At the optB88-vdW level, tantalum incorporated on the molybdenum sublattice in α-Na2MoO4 (substituted fraction x = 1/4) shows a total spin moment m_s of the cell of 1 μB and a maximum site-projected spin moment of 0.210 μB.
At the HSE06@PBE level, LiYS2 (R-3m) shows a calculated E_gap of 2.89 eV.
According to DFT-PBEsol, the (100) surface of LiAgSe (P21) (8.2 Å film) has an electron affinity (EA) of 3.45 eV.
According to PBE+D3(BJ), GaAlS3(010) surface (Cm) (film thickness 5.4 Å) has an electron affinity (EA) of 4.02 eV.
According to PET-OMAD-S (machine-learned potential), Si3C2Ge (Imm2) has a V/N of 13.1 Å^3/atom.
At the MACE-MPA-0 (machine-learned potential) level, a neutral missing cadmium atom (next to 9 Cd and 3 Sn) in Cd5Sn (R32) (24-atom simulation cell, Sn-rich chemical potentials) shows a formation energy E_f of 0.14 eV.
At the DFT-PBEsol level, gallium incorporated on the lead sublattice in PbSnSTe (R3m) (substituted fraction x = 1/7) shows a length of lattice vector a of 4.284 Å, a lattice constant c of 20.99 Å, an average distance from the dopant site to its 6 nearest neighbors of 3.001 Å and a volume change per atom of -2.044 %.
According to DFT-PBE, HfPdSi(010) surface (Pnma) (film thickness 7.8 Å) has a work function Φ of 4.41 eV.